{"formula": "MgFe2O4", "sg": "Imma", "case": "(211) surface", "xc": "DFT-r2SCAN", "remark": "may be polar", "γ_surf [J m⁻²]": 1.56}
{"formula": "Sb9Te(0001)", "sg": "R-3m", "xc": "r²SCAN+D4", "γ_surf [J m⁻²]": 0.16}
{"formula": "h-ZrRuP(20-21)", "sg": "P-62m", "xc": "DFT-r2SCAN", "γ_surf [J m⁻²]": 1.86}
{"formula": "LiThCu4", "sg": "F-43m", "case": "(211) surface", "xc": "DFT-r2SCAN", "γ_surf [J m⁻²]": 1.44}
{"formula": "CaPdZnSi2", "sg": "I-4m2", "case": "(101) surface", "xc": "DFT-r2SCAN", "γ_surf [J m⁻²]": 1.21}
{"formula": "Mg3N6Te2(10-11)", "sg": "R-3", "xc": "r²SCAN+rVV10", "γ_surf [J m⁻²]": 1.01}
{"formula": "Ca2Zr3O8(111)", "sg": "C2/m", "xc": "DFT-r2SCAN", "γ_surf [J m⁻²]": 0.94}
{"formula": "BaSc3O5", "sg": "Cmcm", "case": "(110) surface", "xc": "DFT-r2SCAN", "γ_surf [J m⁻²]": 0.85}
{"formula": "NbNiSi(112)", "sg": "Pnma", "case": "spin-paired calculation", "xc": "DFT-r2SCAN", "γ_surf [J m⁻²]": 2.46}
{"formula": "Sr3Y2Mo3O6N6(110)", "sg": "Ia-3", "xc": "DFT-r2SCAN", "remark": "perhaps lowered by a distortion", "γ_surf [J m⁻²]": 1.39}
{"formula": "Sr3Cd2As2Se2(110)", "sg": "Pnnm", "xc": "r²SCAN+rVV10", "γ_surf [J m⁻²]": 0.61}
{"formula": "CaBiO2Cl(010)", "sg": "Cmcm", "xc": "r²SCAN+rVV10", "γ_surf [J m⁻²]": 0.48}